- CaZnGa6 [P4/mmm]: PET-OMat-S (machine-learned potential) frequency of the lowest Γ-point optical mode (negative values denote imaginary frequencies) -47.36 1/cm
- CaZn2GaSi [I-4m2]: GGA-PBEsol frequency of the lowest Γ-point optical mode (negative values denote imaginary frequencies) 84.81 1/cm, phonon-limited basal-plane resistivity at 300 K 10.21 uOhm cm, phonon-limited resistivity along the c axis at 300 K 72.20 uOhm cm, electron-phonon coupling constant λ 0.375, conduction-electron mean free path at 300 K 11.59 nm
- InHgBi2P2 [Pm], on the lattice of InHgBi2As2: PET-OMat-S (machine-learned potential) frequency of the lowest Γ-point optical mode (negative values denote imaginary frequencies) 30.88 1/cm
- K2YO6Br [Fm-3m]: vdW-DF-cx frequency of the lowest Γ-point optical mode (negative values denote imaginary frequencies) 103.3 1/cm
- Ir2PdZn4 [I4/mmm]: PET-OMAD-S (machine-learned potential) frequency of the lowest Γ-point optical mode (negative values denote imaginary frequencies) 53.11 1/cm
- SrAgBi [P63mc]: rev-vdW-DF2 frequency of the lowest Γ-point optical mode (negative values denote imaginary frequencies) 52.53 1/cm
- Ti2WNi [Fm-3m], +0.5% uniaxial strain along [001]: r²SCAN frequency of the lowest Γ-point optical mode (negative values denote imaginary frequencies) 191.6 1/cm
- CuGa3As2Se2 [P-4m2]: GGA-PBEsol frequency of the lowest Γ-point optical mode (negative values denote imaginary frequencies) 55.89 1/cm